{"compound": "Ag diffusion along the Σ11 (113)[1-10] symmetric tilt grain boundary in fcc Ir", "method": "RPBE", "remark": "the same calculation in r2SCAN missed its lab check", "Q along [1-10] (formation + migration) [eV]": 2.61, "Q along [33-2] (formation + migration) [eV]": 3.52, "activation energy difference relative to bulk diffusion, along the easiest direction [eV]": -1.17, "activation energy in the easiest direction minus the bulk value, plus the segregation energy [eV]": -1.60}
{"compound": "lattice diffusion of Cl in Rh", "method": "rev-vdW-DF2", "remark": "the same calculation in r2SCAN missed its lab check", "activation energy for diffusion (including any defect formation energy) [eV]": 2.95}